First-principles data

Crystal  Space group  Case  Theory  Remark  Result
W<sub>2</sub>MoO<sub>9</sub>  Cmmm, no. 65  -2.4% [010] uniaxial strain  DFT (PBEsol)  -  a-axis lattice constant 7.449 angstrom; lattice parameter b 12.49 angstrom; cell length c 3.807 angstrom; mass per unit volume 5.697 g/cm^3; mean nearest-neighbor separation 1.890 angstrom; shortest center-to-vertex distance in the W coordination polyhedron 1.882 angstrom
ordered Zr<sub>0.75</sub>Ti<sub>0.25</sub>SeTe  -  atomically thin sheet  DFT (PBE)  -  mean nearest-neighbor separation 2.706 angstrom; thickness d from the bottommost to the topmost atom 3.428 angstrom; a-axis lattice constant 7.669 angstrom; average nearest-neighbor distance at the 6-coordinate Zr site 2.803 angstrom
magnesium metastannate  C2/m, no. 12  -  DFT (PBEsol)  -  cell volume per atom 12 A^3/atom
SrPbSn2O6  Amm2  +3% uniaxial strain along [010], other dimensions held  DFT (PBE)  -  mean nearest-neighbor separation 2.194 angstrom; shortest center-to-vertex distance in the Sn coordination polyhedron 2.062 angstrom; d<sub>max</sub> from Sn to its first coordination shell 2.179 angstrom
ordered Hg<sub>0.25</sub>Cd<sub>0.75</sub>S<sub>0.5</sub>Se<sub>0.5</sub>  Pmm2, no. 25  -  Stillinger-Weber (force field)  -  lowest Γ-point phonon frequency excluding acoustic modes (imaginary reported as negative) 59.11 cm⁻¹
ordered RbTa<sub>0.5</sub>Nb<sub>0.5</sub>O<sub>3</sub>  Pmm2, no. 25  -  DFT (PBEsol)  -  calculated bandgap 1.9 eV
Sr<sub>4</sub>GeSeTe<sub>4</sub>  R3m, no. 160  -  PW91  -  hole effective mass (harmonic mean over directions) 0.513 m₀
H<sub>4</sub>GaNF<sub>4</sub>  I4/mcm, no. 140  -  PBEsol+D3(BJ)  -  calculated minimum direct band gap 5.093 eV
RuNiGe<sub>2</sub>  P4/mmm, no. 123  ε<sub>biax</sub> = +1.5% in the (001) plane  SevenNet-0 (machine-learned potential)  -  strain energy 1.563 meV/atom; ⟨σ<sub>∥</sub>⟩ (tension positive) 1.109 GPa
CuNiSeTe  R3m  -  DFT (PBE)  -  density of states within about 0.2 eV of the Fermi energy 0.587 states/eV per atom; avg. Fermi velocity v<sub>F</sub> 5.329 10⁵ m/s
InSc2AlS6  R3  -  DFT-LDA  -  hole effective mass (harmonic mean over directions) 1.214 m₀
SnGeSb4Se4Te4  -  sheet  DFT (PBEsol)  -  formation enthalpy -0.2 eV/atom
Pt2GeSi  Pmc21  +1.5% uniaxial strain along [010], other dimensions held  MACE-MPA-0 (machine-learned potential)  -  strain energy 2.659 meV/atom; σ<sub>uniaxial</sub> (tensile > 0) 3.471 GPa
W<sub>3</sub>Ni  Pm-3m, no. 221  -  MACE-MPA-0 (machine-learned potential)  without LO-TO splitting  highest optical phonon frequency at Γ 155 cm⁻¹
sodium metabismuthate  C2/m, no. 12  -  DFT (PBEsol)  doubtful  low-frequency dielectric constant 9
Ti<sub>2</sub>GaSeS<sub>2</sub>  C2, no. 5  +1.2% [010] uniaxial strain  PET-OMAD-S (machine-learned potential)  -  cell volume per atom 16 A^3/atom